When Ba₂Pd (331) in Fd3̄m is calculated with DFT (r2SCAN), the surface energy is 0.4 J/m2.

When pyrite-type MgTe₂ is calculated with HSEsol, the calculated band gap is 1.8 eV.

We ran DFT (r2SCAN) on Co₂P (111) in Fm3̄m (spin-paired calculation) and found that its surface energy is 2.1 J/m2.

When AlZr₆N₈ in P3m1 is calculated with DFT (r2SCAN), the density is 6.28 g/cm³, the energy above competing phases is 125 meV/atom, the cohesive energy is 6.79 eV/atom and the states at Fermi level is 0.22 per eV per atom.

When Se2S in P21/c (temperature: 300) is calculated with r²SCAN+rVV10, the lattice thermal conductivity in its best direction at 300 K by the Boltzmann equation in r2SCAN is 2.21 W/(m K), the mean lattice thermal conductivity with one isotope of each element at 300 K by the Boltzmann equation in r2SCAN is 1.01 W/(m K), the share of the heat-carrying phonons' scattering that is by four-phonon collisions at 300 K by the Boltzmann equation in r2SCAN is 17.3 % and the free path beyond which half of the heat is carried at 300 K by the Boltzmann equation in r2SCAN is 4.8 nm.

We ran r²SCAN+rVV10 on LiOH in P4/nmm and found that its net magnetic moment is 0.0 μB/atom.

When MnAl2GeO6 in R3 is calculated with r²SCAN+U, the largest atomic moment is 4.10 μB, the magnetisation is 0.00 T and the lead of parallel spins over the best other order is -4.4 meV per magnetic atom.

We ran the Bethe-Salpeter equation (on r²SCAN's bands, from G0W0's gap) on Rb₇Na₃Er₄(IO₃)F₂₁ in R3m (gap: G0W0) (remark: 4f levels left out) and found that its calculated photon energy of the first bright exciton (counted from G0W0's gap) is 6.07 eV.

We ran DFT (r2SCAN) on PtCu4 in I4/m and found that its volume is 12 Å³/atom.

We ran DFT (r2SCAN) on ThHf₂O₆ (110) in C2/m and found that its surface energy is 1.1 J/m2.

When the (11-20) surface of 10H-SiC in P3m1 is calculated with DFT (r2SCAN), the surface energy is 3.1 J/m2. As measured, SiC (phase not stated) has a mean surface energy of 2.8 J/m² (ceramic).

We ran r²SCAN, from the optical spectrum on Mg₃Zr₁₂N₁₆ in R3̄m and found that its plasma energy of the free electrons is 2.25 eV.

When Nd₃O₄F in R3̄m is calculated with DFT (r2SCAN), the bulk modulus is 133 GPa.

When LiMgHf in P4/nmm is calculated with DFT (r2SCAN), the density is 5.45 g/cm³, the energy above competing phases is 26 meV/atom, the cohesive energy is 3.23 eV/atom and the states at Fermi level is 0.38 per eV per atom.

We ran r²SCAN+rVV10 on ZnSb₂ (201) in P4₃2₁2 and found that its surface energy is 0.6 J/m2.

When CaBi2O6 in P-31m is calculated with DD-r²SCANH with spin-orbit coupling, the calculated band gap is 3.5 eV.